Calculated properties

## the fourth transition state in the aqueous cleavage of the Ge-O bond of GeF3-OSiH3 (a cluster model of SiGe's oxide) by HF2⁻, 3 further explicit waters, etchant at 1 mol/L, associative path; at this point: Ge-O breaks
B3LYP-D4/C-PCM results
Ge-O distance (bond to the leaving group): 3.351 Å
magnitude of the imaginary frequency: 55 cm-1

## amorphous InGaZnO₄ (a-InGaZnO₄), In atom (bonded to 6 O at 2.10 to 2.61 Å), sample 7, generated by quenching, no defect introduced
HSE06 on r²SCAN geometries results
remark: such values missed their lab check, which had only other elements; a learned potential made the glass
quadrupole coupling C_Q of ¹¹⁵In: -238 MHz

## slab model of the monoclinic ZrO₂ (1̄11) surface (P21/c, free-standing, 5 cation layers), 2 N substituted for 3 O, 1× per 44 Å² surface cell on each side
one-shot HSE06 on r²SCAN+rVV10 orbitals and geometries results
remark: this method missed its lab check; the k-mesh can miss a band edge
ionisation energy (from the bulk band edge, mean of both faces): 7.00 eV

## W(110) with its terrace covered by 3.5 I per nm², etch step *WI3 + *I → WI4(g) (the W is an adatom, and takes I from the terrace), periodic surface cell, 1.13 nm² in area
r²SCAN+rVV10 results
remark: not checked against measurements; other bonds change too; the open-shell product is less sure
reaction energy (to the separated products): 7.02 eV
desorption energy of the gaseous product: 6.68 eV